DFT results

reaction I2* → 2 I* on N-terminated ε-TaN(10-11) by harmonic transition-state theory on optB88-vdW//rev-vdW-DF2 (remark: the same calculation in rev-vdW-DF2 missed its lab check on barriers; no saddle, as the path falls straight to the products; a reactant or product has no intact minimum) → lg(k_rev/s⁻¹) at 300 °C, site-normalised, unit coverages -12.3
anatase-type TiO2 with Ti-site co-doping by 1 Al and 1 Ta per 8 formula units, lowest arrangement found, stress-free, space group P-42m, the ideal anatase cell's axes a ≤ b by PBEsol on r2SCAN+rVV10 geometries (remark: this method missed its lab check) → ε_∞ along a 6.17, ε^∞_bb 6.17, ε_∞ along c 5.70
α-cristobalite SiO2(101) surface with a single-silanol density of 4.9 nm⁻², reaction O-[C3H9Si]* + Ru(EtCp)2 → O-Ru(EtCp)* + [C3H9Si]EtCp (Ru(EtCp)2 = bis(ethylcyclopentadienyl)ruthenium) at a full inhibitor layer of (dimethylamino)trimethylsilane (bound by SiMe3(NMe2) + H* → SiC3H9* + C2H7N; 2.5 per nm²), less one molecule per cell,, 1.63 nm² cell by rev-vdW-DF2//r2SCAN+rVV10 (remark: not checked against measurements) → reaction energy before product desorption, relative to the separated reactants 2.51 eV
InGaZnO4 (P2/m), Hf on Ga's site, with its cations ordered, in its lowest form at each charge by DFT-HSE06 (remark: not checked against measurements) → ΔE_form at ε_vol = -1.5% (hydrostatic), q = +1, E_F at VBM 185 meV, ΔE_form at ε_vol = +1.5% (hydrostatic), q = +1, E_F at VBM -179 meV, change in defect formation energy at -2% biaxial strain in the (001) plane for charge state +1, with the Fermi level at the VBM -65 meV, change in defect formation energy at +2% biaxial strain in the (001) plane for charge state +1, with the Fermi level at the VBM 98 meV, change in defect formation energy at -1% strain under uniaxial stress along [100], charge state +1, Fermi level at the VBM -16 meV, change in defect formation energy at +1% strain under uniaxial stress along [100], charge state +1, Fermi level at the VBM 15 meV
P in place of one Si atom 0.6 Å below the Si-terminated hexagonal MoSi2(10-11) surface by RPBE on rescaled rev-vdW-DF2 geometries (remark: the same calculation in rev-vdW-DF2 missed its lab check on pure metals) → P-on-Si defect formation energy E_f (chemical potentials: gas-phase PH3 − 3/2 H2 for P, elemental solid for Si) -0.24 eV, energy of the impurity at this site relative to the same kind of site 4.5 Å deep (negative means more stable here) -0.69 eV
gaseous ZnH(NiPr2), name: (diisopropylamido)hydridozinc by B2GP-PLYP-D3(BJ)//ωB97X-D3(BJ) (remark: not checked against measurements; the ion is at best metastable) → adiabatic electron affinity -0.43 eV, anion VDE 0.61 eV
a-HfO2 with an OH site density of 6.7 sites/nm², tetrakis(dimethylamido)hafnium adsorbed on a full inhibitor layer of methanesulfonic acid (bound by MeSO3H + OH* → CH3SO3* + H2O; 4.2 per nm²), less one molecule per cell,, 1.19 nm² cell, gas at 10 Pa by transition-state theory on ωB97M-V//r2SCAN+rVV10 (remark: not checked against measurements; one patch of a glass that a learned potential made; the reference layer relaxed to a lower form; with estimated vibrations) → log10 of the equilibrium fractional coverage of the molecular (non-dissociated) precursor state at 250 °C, ignoring its reactions -6.4
monoclinic (P21/c) ZrO2 with Ga on 12.5% of the cation sites and Nb on 12.5% of the cation sites, stress-free, one quasi-random Zr24Ga4Nb4O64 cell by DFT-r2SCAN (remark: not checked against measurements) → average ion-clamped dielectric constant ε_∞ 4.96